Simulation summary

- matlockite PbFCl, (1 0 0) facet, film 4.1 angstroms in thickness: HSE06@PBE ionization potential 7.80 eV
- Si2GeO6 (C2): PBE lattice parameter a 8.806 Å, lattice parameter b 4.999 Å, length of lattice vector c 5.573 Å